Computed values

Ga₂Mg₂Se₃S₂ (P3̄m1); r²SCAN+rVV10; hole mass (in the ab plane) 0.95 m_e
HfCoCu (Cmcm); r²SCAN; bulk modulus 176 GPa
PaRb₂I₅Cl (I4mm); r²SCAN+rVV10; mean Bader charge (Rb) 0.88 e; mean Bader charge (Pa) 2.16 e; mean Bader charge (I) -0.64 e; mean Bader charge (Cl) -0.70 e
UFrCl₅ (C2/m); r²SCAN+U; formation energy -2.18 eV per atom
AlPd₆Ba₂P (R3̄m); r²SCAN; states at the Fermi level per eV per atom of its element (Ba 5d) 0.052; states at the Fermi level per eV per atom of its element (Pd 4d) 0.094; states at the Fermi level per eV per atom of its element (Al 3p) 0.036; states at the Fermi level per eV per atom of its element (P 3p) 0.17
InPbAg₂F₈ (P1̄); r²SCAN; site moments (Ag) 0.33 μB
Zn3V4(PO4)6 (P-1); r²SCAN+U; net magnetic moment 0.00 μB per atom
Y₈C₃OSe₄ (R3̄m); r²SCAN; interband ε2 (3 eV) 4.4; interband ε2 (5 eV) 6.9
Mg₂As₂O₅ (P1̄); r²SCAN+SOC; valence spin splitting 0.00 meV; valence spin splitting coefficient α 0.00 eV Å; conduction spin splitting 0.00 meV; conduction spin splitting coefficient α 0.00 eV Å
In6GeBr8 (R-3); r²SCAN+rVV10; energy above hull 101 meV/atom; cohesive energy 2.79 eV/atom; density 4.62 g/cm³
PtPdFeV (I4̄m2); r²SCAN; nearest neighbours (Fe–Pt) 2.69 Å; nearest neighbours (V–Pd) 2.69 Å
AgInTeSe (Cc); r²SCAN+rVV10; elastic constant (C44) 19.3 GPa; elastic constant (C55) 19.0 GPa; elastic constant (C66) 8.1 GPa; elastic constant (C15) -1.1 GPa; elastic constant (C25) 1.0 GPa; elastic constant (C35) -0.5 GPa
WTaSe₄ (P6̄m2); r²SCAN+rVV10; calculated band gap with spin-orbit coupling 0.00 eV
PuScO₄ (R3̄m); r²SCAN; site moments (Pu) 2.81 μB
Pd₂CoFeP₂ (P4̄m2); r²SCAN; shear modulus 64.8 GPa; Young's modulus 175 GPa; Poisson ratio 0.35; density 8.61 g/cm³; hydrostatic bulk modulus 191 GPa; universal anisotropy index 1.2
Y₆LaTe₈ (Fm3̄m); r²SCAN+rVV10; permittivity at 633 nm (ε1) 2.7; permittivity at 633 nm (ε2) 2.1